Computed values

H2SeCl (P1), at 4 GPa by HSE06+D3(BJ) (remark: without LO-TO splitting) => ω_max(Γ) 2384 cm⁻¹
Ba2TlIO6 (R-3) by MACE-MPA-0 (machine-learned potential) => formation energy -1.71 eV atom⁻¹
Ba4Zn4SiGePb2 (Imm2) by SG4 => V/N 29.1 Å3/atom
CdZn3Se3Te (P3m1), +0.75% uniaxial strain along [11-20] by r2SCAN meta-GGA (remark: without LO-TO splitting) => ω_max(Γ) 225 cm⁻¹
Cs4AuHCl2 (P2/m) by HSE06 hybrid DFT => V/N 43.7 Å3/atom
Cs2CaI3Cl (Immm) by DFT (PBEsol) => B0 15 GPa
SbGa3N2As2 (P3m1) by HSE06 hybrid DFT => formation energy -0.01 eV atom⁻¹
ZrSSe (P21/m), +0.75% biaxial strain in the (100) plane by PET-OMAD-S+D3(BJ) (machine-learned potential) => V/N 21.9 Å3/atom
VMoSe3Te (P3m1) by r2SCAN+D3(BJ) (remark: without LO-TO splitting) => ω_max(Γ) 346 cm⁻¹
Sc3ZrAs2 (P-4m2) by r2SCAN meta-GGA => room-temperature resistivity 49.1 μΩ cm
Ti3NbRu4 (Pmmm) by PET-MAD-S 1.6 (machine-learned potential) (remark: without LO-TO splitting) => ω_max(Γ) 264 cm⁻¹
ZrSnO4 (P21/c) by HSE06 hybrid DFT => calculated Eg^dir 4.360 eV
Pd3TeS3Se2 (Cm) by r2SCAN+D3(BJ) => lowest optical phonon frequency at Γ (imaginary shown as negative) 83.06 cm⁻¹
Hf2SnS2Se4 (P3m1), +2% uniaxial strain along [11-20], other dimensions held by rVV10 (remark: without LO-TO splitting) => ω_max(Γ) 300 cm⁻¹
zinc monoselenide by DFT (PBEsol) => mean phonon thermal conductivity κph at a temperature of 300 K 19.34 W m-1 K-1, κl,avg (300 K, no isotope scattering) 20.35 W m-1 K-1 [experiment: thermal conductivity 0.19 W/(cm K) (298 K)]
PdAl2 (I4/mmm) by PET-OMAD-S (machine-learned potential) => formation energy -0.59 eV atom⁻¹
MgNb2Ni3 (P4/mmm), -1.6% biaxial strain in the (001) plane by HSEsol => lowest optical phonon frequency at Γ (imaginary shown as negative) 99.64 cm⁻¹
ScZrTi2Sb2 (I4mm) by LAK (remark: doubtful: it includes the strain energy of another functional's geometry) => formation energy -0.63 eV atom⁻¹
Pt3Pd2 (P-3m1) by EAM (force field) => G_Hill 62.23 GPa, Hill-averaged Young's modulus 173.1 GPa, elastic stiffness c11 380.6 GPa, elastic stiffness c12 237.6 GPa, elastic stiffness c13 202.5 GPa, elastic stiffness c33 335.8 GPa
beta-molybdenum monoboride (Cmcm), +3.6% biaxial strain in the (100) plane by rev-vdW-DF2 => DOS within ~0.2 eV of EF 0.490 states/eV per atom, average vF 5.582 10⁵ m/s, strain energy 46.66 meV per atom, average in-plane stress (tensile positive) 18.91 GPa
TaZn (P4/mmm) by LDA (VWN) => DOS within ~0.2 eV of EF 0.414 states/eV per atom, average vF 6.585 10⁵ m/s
MgBeZn2Se4 (P3m1) by r2SCAN meta-GGA => harmonic average of the effective mass of holes over crystal directions 0.450 m0
Al2SiS (I-42d), +1% uniaxial strain along [100] by PET-MAD-S 1.6 (machine-learned potential) => mean phonon thermal conductivity κph at a temperature of 300 K 25.40 W m-1 K-1, phonon thermal conductivity perpendicular to the c-axis at 300 K 25.96 W m-1 K-1, c-axis lattice thermal conductivity at 300 K 24.29 W m-1 K-1, κl,avg (300 K, no isotope scattering) 25.61 W m-1 K-1
Li2Ga2SeTe3 (C2) by PET-OMat-S (machine-learned potential) => V/N 29.0 Å3/atom